A 2D form of HfZrS₂Se₂ (Pm) (2 layers) was studied in PBEsol, where its E_vac − E_CBM equals 5.19 eV. The (100) surface of In₃Ga₂As₅ (C2) (9.4 Å film) was studied in LDA (remark: doubtful: the cells may differ in a second way, such as a distortion that only some of them made, so their differences needn't come from the stated change), where its E_vac − E_CBM equals 4.29 eV. Within LDA, the (100) surface of Ag₂SiSe₃ (Cmc2₁) (12.0 Å film) is found to have an E_vac − E_CBM of 4.56 eV. A 2D form of alpha-ZrNCl (Pmmn) (3 layers) was studied in r2SCAN+D3(BJ), where its E_vac − E_CBM equals 4.52 eV. The (100) surface of Cu₂AlBS₄ (I4̄) (5.1 Å film) was studied in LDA (remark: doubtful: the cells may differ in a second way, such as a distortion that only some of them made, so their differences needn't come from the stated change), where its E_vac − E_CBM equals 4.03 eV. Within rev-vdW-DF2, the (101) surface of SrGaAlS₄ (P4/nbm) (9.2 Å film) (remark: doubtful: the cell isn't fully relaxed) is found to have an E_vac − E_CBM of 3.94 eV. Within r2SCAN, the (100) surface of Mg₂CuInS₄ (I4̄2m) (14.0 Å film) is found to have an E_vac − E_CBM of 3.73 eV. The (112̄0) surface of RbLiPbCl₆ (P312) (9.9 Å film) was studied in HSEsol, where its E_vac − E_CBM equals 6.05 eV. A 2D form of Ga₂Te₅ (Cmc2₁) (2 layers) was studied in HISS (remark: doubtful), where its E_vac − E_CBM equals 3.82 eV. Within optB86b-vdW, a 2D form of Sn₂ZnO₃ (Pmmn) (1 layer) is found to have an E_vac − E_CBM of 2.75 eV. Within N12, a neutral sulfur monovacancy (VS) (site 2 of 5) in a sheet of Sn₄GeS₅Se₅ (30-atom cell) (remark: doubtful) is found to have an E_vac − E_CBM of 5.04 eV. A slab cut parallel to the (001) plane of RbTiSe₂ (about 8 Å thick (on the ordered crystal's own axes), with S for the outermost Se) was studied in HSE06, where its E_vac − E_CBM equals 3.27 eV. Within r2SCAN, the (110) surface of Ag₂BiSbSe₄ (Imma) (14.3 Å film) is found to have an E_vac − E_CBM of 4.00 eV. The (001) surface of AmI₂ (P2₁/c) (15.2 Å film) was studied in r2SCAN, where its E_vac − E_CBM equals 2.61 eV. The (001) surface of BaCu₂S₂ (Pnma) (20.4 Å film) was studied in LDA, where its E_vac − E_CBM equals 1.78 eV. The (010) surface of Ba₃Cu₂O₅ (Immm) (4.0 Å film) was studied in HSE12s+SOC (remark: doubtful: this k-mesh is coarse for a metal), where its E_vac − E_CBM equals 2.99 eV. The (112̄0) surface of AlBiS₂ (R3̄m) (5.2 Å film) was studied in r2SCAN+SOC, where its E_vac − E_CBM equals 4.75 eV. The (010) surface of Pb₃Sn₂SeTe₄ (Imm2) (12.6 Å film) was studied in r2SCAN, where its E_vac − E_CBM equals 3.44 eV. The (100) surface of Pr₂O₂Te (I4/mmm) (4.0 Å film) was studied in r2SCAN, where its E_vac − E_CBM equals 3.08 eV. Within HSE06, the (001) surface of MgBi2O6 (P42/mnm) (14.7 Å film) is found to have an E_vac − E_CBM of 6.14 eV. The (100) surface of Ba₂MgP₂ (Cmc2₁) (8.9 Å film) was studied in PBEsol, where its E_vac − E_CBM equals 2.52 eV. Within HSE03+SOC, the (010) surface of Cs₂PbZn₂S₄ (C2/m) (8.1 Å film) is found to have an E_vac − E_CBM of 2.21 eV. Within r2SCAN, the (010) surface of In₂Al₂AsSb₃ (P1) (8.8 Å film) is found to have an E_vac − E_CBM of 3.89 eV. The (101̄0) surface of Ba₂SrS₃ (P3̄m1) (15.2 Å film) was studied in LDA, where its E_vac − E_CBM equals 2.64 eV.